DFT results

Formula	System	Functional	Remark	Result
CH3-functionalized a-SiO2 with 4.1 Si-CH3 sites per nm²	C atom (in a molecule with no bond to the surface; bonded to 3 H and O) of intact adsorbed Hf(MeCp)2Me(OMe), 0.69 nm⁻² coverage	PBEsol ΔSCF on r2SCAN+rVV10 geometries	not checked against measurements; one small patch, and a learned potential made the glass	core-level C 1s binding-energy shift (relative to C bonded to 3 H and O in gaseous Hf(MeCp)2Me(OMe)) -1.33 eV
hydroxylated monoclinic ZrO2(-111), with 4.5 bridging OH per nm²	C atom (bonded to 3 H and C; one of 4 alike) of intact adsorbed Hf(NEtMe)4, coverage 0.75 per nm²	PBEsol ΔSCF on r2SCAN+rVV10 geometries	not checked against measurements; at best metastable, as a reacted form is lower; a bond of the surface opens	C 1s binding energy shift relative to C bonded to 3 H and one C in gas-phase Hf(NEtMe)4 -0.69 eV
pristine Co(0001)	C atom (in C11H10Co2O5; bonded to O and Co, and to Co of the surface) of the adsorbed product of the step CCTBA → CO* + C11H10Co2O5* (CCTBA dissociates at its Co-C bond), 1.19 nm⁻² coverage	r2SCAN ΔSCF on r2SCAN+rVV10 geometries	not checked against measurements; the product may have lower forms	core-level C 1s binding-energy shift (relative to C bonded to O and Co in gaseous CCTBA, a mean over 6 such atoms, after adding the adsorbate-free surface's work function) -2.61 eV; initial-state part of the C 1s shift (relative to C bonded to O and Co in gaseous CCTBA, a mean over 6 such atoms, after adding the adsorbate-free surface's work function) 0.25 eV; final-state (screening) part of the C 1s shift (relative to C bonded to O and Co in gaseous CCTBA, a mean over 6 such atoms, after adding the adsorbate-free surface's work function) -2.86 eV
Ir(111) surface with a 1/4 ML (2×2) oxygen overlayer in fcc hollow sites	C atom (bonded to 3 H and Si; one of 3 alike) of intact adsorbed SiMe3F, 0.98 nm⁻² coverage	r2SCAN ΔSCF on r2SCAN+rVV10 geometries	not checked against measurements; the hole is probably overscreened in this small cell	core-level C 1s binding-energy shift (relative to C bonded to 3 H and Si in gaseous SiMe3F, after adding the adsorbate-free surface's work function) -0.51 eV; final-state (screening) part of the C 1s shift (relative to C bonded to 3 H and Si in gaseous SiMe3F, after adding the adsorbate-free surface's work function) -1.37 eV